{"formula": "2-atom indium cluster adsorbed on the α-cristobalite SiO2(101) surface bearing 2.4 trimethylsiloxy and 2.4 OH groups per nm²", "case": "most stable structure that is 3D or stands on the surface", "xc": "r²SCAN+rVV10", "remark": "an atom lies within the surface", "shortest In-In distance in the cluster [Å]": 2.99, "d_min(H_surf) [Å]": 2.78, "sum of the Bader charges of the cluster atoms [e]": 0.18, "cluster-projected net spin moment, Hirshfeld scheme [Bohr magnetons]": 1.6, "adhesion energy of the cluster to the support, without cluster relaxation energy (positive = attractive) [eV]": 0.51}
{"formula": "bulk MgO", "sg": "Fm-3m", "case": "etch reaction MgO(s) + 2 HCl(g) + 2 NMe3(g) → MgCl2(NMe3)2(g) + H2O(g)", "xc": "ωB97M-V//r²SCAN+rVV10", "remark": "only r2SCAN+rVV10 has a lab check's verdict", "overall reaction energy per removed atom [eV]": -1.20}
{"formula": "(111) face of bare platinum", "case": "ordered monolayer of the thiol C10H5F17S (R-SH → RS* + ½ H2, R = 1H,1H,2H,2H-perfluorodecyl), surface density 3.75 molecules per nm², 1 in each cell", "xc": "BEEF-vdW on rev-vdW-DF2 geometries", "remark": "this kind of calculation missed its lab check; such changes were mostly too negative", "ΔΦ [eV]": -0.29}
{"formula": "InGaZnO4 (R3m) containing 1.4×10²¹ cm⁻³ of P_In defects (11.1% of In sites)", "case": "Ga and Zn in separate layers, periodic neutral dopants, undoped r2SCAN lattice, site symmetry m", "xc": "DFT (r2SCAN)", "remark": "not checked against measurements; the cell's shape limits the site symmetry; another form is close in energy, and other methods may prefer it", "average first-shell distance around phosphorus [Å]": 2.236, "shortest P nearest-neighbor distance [Å]": 1.691, "d_max(P–NN) [Å]": 2.883, "deviation of the phosphorus position from the ideal site [Å]": 0.49, "mean NN distance dNN of the replaced atom (undoped host) [Å]": 2.188}
{"formula": "AlAs", "case": "defect pair of an arsenic monovacancy and substitutional silicon on the aluminum site, charge 0, atom: Si with 3 As at 2.46 Å, part of the defect", "xc": "r²SCAN ΔSCF", "remark": "such values missed their lab check; one k-point can split like atoms by about 0.3 eV; the frozen core may make Si's shifts 10 to 20% too large; less sure, as charge may have moved towards the hole", "ΔEB(Si 2p) relative to Si_Al (q = +1) [eV]": -1.65, "final-state contribution to the Si 2p core-level shift relative to Si on the Al site in charge state +1 [eV]": 0.06}
{"formula": "0.25 ML O(hcp)/Ru(0001)-(2×2)", "case": "Si atom (in a molecule with no bond to the surface; bonded to O and 3 C) of intact adsorbed SiMe3(OEt), 0.99 nm⁻² coverage", "xc": "r²SCAN ΔSCF on r²SCAN+rVV10 geometries", "remark": "its lab check passed, but had no case like this; the hole is probably overscreened in this small cell", "Si 2p3/2 core-level binding energy (CLBE, Fermi-level reference, aligned to one measured peak) [eV]": 100.91}
{"formula": "hydroxylated α-Al2O3(0001), with 15.3 bridging OH per nm²", "case": "reaction O-Si(OEt)3* + H2O → O-Si(OH)(OEt)2* + EtOH (co-reactant's ligand exchange; following O-H* + Si(OEt)4 → O-Si(OEt)3* + EtOH; the grafted Si is bonded to one O of the surface), 1.37 nm² surface cell", "xc": "r²SCAN+rVV10", "highest occupied level of the slab relative to the vacuum level after the reaction and removal of any gaseous product [eV]": -5.56, "energy of the slab's lowest unoccupied state relative to the vacuum level after reaction and removal of any gas-phase product [eV]": -0.55, "shift in the cell's dipole toward the vacuum after the step and purge of any gaseous product, referenced to the pre-step surface [e Å]": -0.20}
{"formula": "Si", "case": "defect pair of substitutional platinum and substitutional carbon, net spin moment: 0 μB for charge 0, 1 μB for charge -1", "xc": "HISS", "generalized coordinate change ΔQ, charge states 0/-1 [amu^½ Å]": 1.42, "largest shift in atomic position between the relaxed 0 and -1 charge states [Å]": 0.08}
{"formula": "wurtzite GaN", "sg": "P63mc", "case": "interstitial W, charge +2, spin 1, about Cs symmetry, nucleus: Ga with 4 N at 1.92 to 1.97 Å, 3.29 Å from the atom with the most spin, mean of 2 alike", "xc": "hybrid DFT (HSE06)", "remark": "the sign means little, as η is near 1", "⁶⁹Ga nuclear quadrupole coupling eQV_zz/h [MHz]": 12.8, "EFG asymmetry parameter η": 0.95}
{"formula": "amorphous In-Ga-Zn-O (In:Ga:Zn = 3:2:1)", "case": "O atom (bonded to 4 In; 3.01 Å from the defect) at interstitial H (charge +1; as a hydroxyl; nearest metals In at 2.3 Å, In at 2.5 Å, In at 2.6 Å, Zn at 2.7 Å and In at 2.8 Å)", "xc": "DFT (r2SCAN)", "remark": "not checked against measurements; a learned potential made the glass; without the cell's charged background, about 0.2 eV higher per unit of positive charge; with the core hole its sign may differ", "O 1s XPS binding energy shift (initial-state approximation) referenced to the mean of all O sites in the defect-free film [eV]": 0.26, "initial-state contribution to the O 1s binding energy shift, referenced to the same atom with no defect present [eV]": 0.25}
{"formula": "TiO2/HfO2 superlattice (anatase structure, (100) orientation)", "case": "(m, n) = (2, 2) cation layers, stress σ = 0, space group P2/c", "xc": "DFT (PBEsol)", "remark": "not checked against measurements; functionals give different space groups", "lowest optical phonon frequency ω(Γ) for the 48-atom cell with no LO-TO correction [cm⁻¹]": 29, "highest zone-centre optical phonon frequency in the 48-atom cell without LO-TO splitting [cm⁻¹]": 852}
{"formula": "initially bare (001) surface of monoclinic WO3 with sulfur replacing 1.8 oxygen atoms per square nanometer", "case": "surface unit cell of 1.08 nm²", "xc": "RPBE//r²SCAN+rVV10", "surface-modification-induced change in vacuum level relative to the electrostatic potential at the slab center [eV]": -0.37}
{"formula": "Hf0.25Zr0.75O2:Ga (Pca2₁, 6.25% cation-site substitution, 1.56% of O sites vacant for charge balance)", "case": "zero stress, single Zr23Hf7Ga2O63 SQS, single domain, axis 1 ∥ long axis, axis 3 ∥ P (fluorite reference)", "xc": "DFT (PBEsol)", "remark": "not checked against measurements", "elastic tensor component C11 [GPa]": 319, "elastic tensor component C22 [GPa]": 371, "elastic tensor component C33 [GPa]": 377, "elastic tensor component C23 [GPa]": 129, "elastic tensor component C13 [GPa]": 103, "elastic tensor component C12 [GPa]": 130}
{"formula": "MoOF4* → MoF4* + O* on Mo(110) already carrying 10.7 × 10¹⁴ F adatoms/cm²", "case": "1.12 nm² surface supercell", "xc": "rev-vdW-DF2", "remark": "this method missed its lab check on clean surfaces' barriers; the layer has a lower arrangement that the search missed; the layer rearranges into a higher form than its reference, and a lower one may exist; the barrier may be far too high, as the top wasn't joined to the reactant; no saddle, as the path falls straight to the products", "highest energy on the proposed pathway, relative to the vapour-phase reactant [eV]": -1.98}
{"formula": "non-crystalline Ga-Zn oxide of metal composition Ga:Zn = 5:1", "case": "Ga atom (bonded to 4 O; 2.84 Å from the defect) at an O vacancy holding two H (charge +2; as one H on metal and a hydroxyl; the missing O was bonded to 3 Ga; nearest metals Ga at 1.6 Å, Ga at 2.6 Å, Ga at 3.0 Å, Ga at 3.3 Å and Ga at 3.3 Å)", "xc": "LAK on r²SCAN geometries", "remark": "such values missed their lab check; a learned potential made the glass", "C_Q (e²qQ/h) of ⁷¹Ga [MHz]": -19.2}
{"formula": "clean (111) surface of iridium", "case": "band of the torsion of CH3 bonded to N (mixed with the skeletal bend at Ir bonded to 9 Ir and N; skeletal bend at N bonded to two C and two Ir; one mode per cell) at the reacting site after the step SiMe3* → SiMe2* + Me* (earlier: SiMe3(NMe2) dissociates at its bond to NMe2), 1.0 nm² supercell", "xc": "rev-vdW-DF2", "remark": "not checked against measurements; the product may have lower forms", "IR band intensity per simulation cell (electric field along the surface normal) [km/mol]": 0.0}